DFT results

According to rev-vdW-DF2, the (100) face of Ca₂Ni₂Zn (Immm) (slab thickness = 4.1 Å) has an electronic density of states near the Fermi level (within about 0.2 eV) of 0.556 states/eV per atom.

According to rVV10, HfVSe₄ (P2₁/m) has an electronic density of states near the Fermi level (within about 0.4 eV) of 0.467 states/eV per atom, a spin polarisation of the electronic states near the Fermi level of 60.79 %, a Voigt–Reuss–Hill shear modulus of 19.72 GPa, an aggregate Young's modulus Y (VRH) of 50.32 GPa, a largest single-site spin moment (m_max) of 1.179 μ_B and a Poisson's ratio (Voigt–Reuss–Hill average) of 0.276.

At the HSE level, Sn substituting for Si in VSi2 (I4/mmm) (1 in 18) shows a substitutional energy of 2.1 eV.

According to GGA-PBEsol, the (112̄0) face of DyTlSe₂ (R3̄m) (slab thickness = 4.1 Å) has a net magnetization of 1.2 μ_B/atom.

At the GGA-PBEsol level, Ta3W3Al2 (R32) shows a computed band gap of 0.0 eV.

According to HSEsol, the (110) surface of Pb3Se2Te (P2/m) (11.4 Å film) has an electron affinity of 4.1 eV.

According to GGA-PBEsol, NiSn₄ (P4/nbm) has a lattice parameter a of 6.256 angstrom and a lattice constant c of 5.684 angstrom.

According to r²SCAN, W3MoSi8 (Cmmm) has an electronic density of states near the Fermi level (within about 0.4 eV) of 0.102 states/eV per atom.

According to r²SCAN, Ni₄CuSe₈ (F4̄3m) has an E_form of -0.3 eV per atom.

According to SG4, UMoC2 (Pnma) has an electronic density of states near the Fermi level (within about 0.4 eV) of 0.960 states/eV per atom.

According to AM05, a substitutional gallium impurity at the tungsten site (GaW) in zinc tungsten oxide (P2/c) (substitution level 1/4) (remark: doubtful: it includes the strain energy of another functional's geometry) has a substitutional energy of 8.0 eV.

According to PET-OMat-S (machine-learned potential), a substitutional iron impurity at the nickel site (FeNi) in Nb₃Ni (Pm3̄n) (substitution level 1/8) has a substitutional energy of 0.3 eV.